DFT results

## ordered Ta₀.₅Nb₀.₅Te₂ (P1, No. 1)
r²SCAN+rVV10 results
density of electronic states at ε_F: 0.36 per eV per atom

## Ca3Pd5Ga2 (P4/mbm)
r²SCAN results
worst-axis resistivity scaling figure of merit ρ_0 × λ: 34.9 ×10⁻¹⁶ Ω m²

## NiRb₂F₆ (Fm3̄m, No. 225)
r²SCAN+U results
main component V_zz of the EFG tensor at Rb: 0.00 ×10²¹ V/m²
main component V_zz of the EFG tensor at Ni: 0.00 ×10²¹ V/m²
main component V_zz of the EFG tensor at F: 21.5 ×10²¹ V/m²
fluorine electric field gradient (EFG) asymmetry parameter: 0.00

## NaK₃Rb₂Br₆ (C2/m, No. 12)
r²SCAN+rVV10 results
calculated lowest direct bandgap: 4.85 eV

## Au₃Yb₅ (I4/mcm, No. 140)
r²SCAN results
color coordinate L*: 83
colour parameter a*: -1
CIELAB b*: 0.00
colour coordinate C* (CIELAB): 1

## WNpTlO₆ (Cm, No. 8)
r²SCAN+U results
Tl 6s electron count per atom (filled states): 1.9
occupied Tl 6s band center relative to the valence band maximum: -3.79 eV
Tl 6p electron count per atom (filled states): 0.4
occupied Tl 6p band center relative to the valence band maximum: -3.11 eV
Np 6d electron count per atom (filled states): 1.5
occupied Np 6d band center relative to the valence band maximum: -4.18 eV

## Ir₆LaGe₃Si (P6̄m2, No. 187)
r²SCAN results
bulk modulus: 233 GPa

## Ca2AuSb (Amm2)
r²SCAN+rVV10 results
color coordinate L*: 71
colour parameter a*: -3
CIELAB b*: 2
colour coordinate C* (CIELAB): 4

## PaCe₄O₁₀ (I4/m, No. 87)
r²SCAN results
average volume per atom: 13.5 Å³ per atom

## HfRb₂Sb₂O₆ (C2/m, No. 12)
r²SCAN+rVV10 results
Rb 4p electron count per atom (filled states): 5.9
occupied Rb 4p band center relative to the valence band maximum: -9.35 eV
Hf 5d electron count per atom (filled states): 1.8
occupied Hf 5d band center relative to the valence band maximum: -3.26 eV
Sb 5s electron count per atom (filled states): 1.3
occupied Sb 5s band center relative to the valence band maximum: -6.27 eV

## Zr3Ti2Ni3 (P63/mcm)
r²SCAN results
average volume per atom: 16.6 Å³ per atom

## CsCd2ScBr8 (C2/m)
r²SCAN+rVV10 results
energy separation ΔE to the next valence band: 0.19 eV

## Tl₂SHBr (P2₁/m, No. 11)
r²SCAN+rVV10 results
b-axis electron effective mass: 0.25 m0
electron effective mass m_e* at 9° from the (001) normal: 0.30 m0
electron effective mass at 9° from the a axis: 0.49 m0

## Zn₄Au₂Ni (I4/mmm, No. 139)
r²SCAN results
Zn NQCC (absolute value): 16.2 MHz
highest nuclear quadrupole resonance frequency of zinc: 4.75 MHz

## C9H6O3OsTe (P21/c)
r²SCAN+rVV10 results
Os 5d electron count per atom (filled states): 6.9
occupied Os 5d band center relative to the valence band maximum: -2.91 eV
H 1s electron count per atom (filled states): 0.8
occupied H 1s band center relative to the valence band maximum: -4.69 eV
C 2p electron count per atom (filled states): 2.7
occupied C 2p band center relative to the valence band maximum: -4.81 eV

## Y3Pd4As4 (Immm)
r²SCAN results
partial DOS of Y 4d states at E_F per eV and Y atom: 0.28
partial DOS of Pd 4d states at E_F per eV and Pd atom: 0.23
partial DOS of As 4s states at E_F per eV and As atom: 0.028
partial DOS of As 4p states at E_F per eV and As atom: 0.25

## Cr₂NbSi₆ (C222, No. 21)
r²SCAN results
mean net atomic charge of Nb from Bader analysis: 0.76 e
mean net atomic charge of Cr from Bader analysis: 0.52 e
mean net atomic charge of Si from Bader analysis: -0.30 e

## Y₄GeSb₂As (P2/m, No. 10)
r²SCAN+rVV10 results
color coordinate L*: 63
colour parameter a*: 2
CIELAB b*: 4
colour coordinate C* (CIELAB): 4

## Ga₂Rh₃Ti (Cmmm, No. 65)
r²SCAN results
mean net atomic charge of Ti from Bader analysis: 1.54 e
mean net atomic charge of Rh from Bader analysis: -0.86 e
mean net atomic charge of Ga from Bader analysis: 0.53 e

## Cr₂AcRbO₈ (P3̄m1, No. 164)
r²SCAN results
ΔE_hull: 20 meV/atom
cohesive energy (E_coh): 5.22 eV atom⁻¹
theoretical density: 3.67 g cm⁻³
E_form (SOC): -2.385 eV atom⁻¹

## TmAlS3 (Ama2)
r²SCAN+rVV10 results
remark: 4f levels left out
ΔE_hull: 36 meV/atom
theoretical density: 3.94 g cm⁻³

## K3Be2PaO6 (P-3m1)
r²SCAN results
electron band mass: 6.50 m0

## Mg2ZnTe3 (Cc)
r²SCAN+rVV10 results
electron band mass: 0.19 m0

## Ga₂Nb₃C (P4₁32, No. 213)
r²SCAN results
closest Nb–C contact distance: 2.21 Å
minimum Ga–Ga interatomic distance: 2.62 Å

## CeRbS₂ (R3̄m, No. 166)
r²SCAN+rVV10 results
occupied S 3p band center relative to the valence band maximum: -3.02 eV

## Mn₂CaRb₃F₉ (P3̄m1, No. 164)
r²SCAN+U results
ΔE_hull: 1 meV/atom
theoretical density: 3.99 g cm⁻³

## CrMoW₆ (P4/mmm, No. 123)
r²SCAN results
remark: metallic, and in good metals electrons carry most of the heat
bulk/shear modulus ratio: 2.06
speed of sound (longitudinal): 5.45 km s⁻¹
transverse sound velocity: 2.96 km s⁻¹
v_m: 3.30 km s⁻¹
Θ_D: 396 K
κ_L,min: 1.0 W m⁻¹ K⁻¹

## Zn₅Au₄Sc₂ (Fmmm, No. 69)
r²SCAN results
bulk modulus: 111 GPa

## CeNa₃Br₆ (C2, No. 5)
r²SCAN+U results
magnetic moment per atom: 0.10 μB per atom

## Li3LaAs2 (P-3m1)
r²SCAN results
elastic constant C11: 117 GPa
elastic constant C12: 21.7 GPa
elastic constant C13: 21.9 GPa
elastic constant C33: 119 GPa
elastic constant C44: 42.8 GPa
elastic constant C14: -19.3 GPa

## Pd₉RhMg₂ (P4/mmm, No. 123)
r²SCAN results
partial DOS of Rh 4d states at E_F per eV and Rh atom: 1.67
partial DOS of Pd 4d states at E_F per eV and Pd atom: 1.06

## Gd2Mo2C3 (C2/m)
r²SCAN results
color coordinate L*: 72
colour parameter a*: 3
CIELAB b*: 4
colour coordinate C* (CIELAB): 5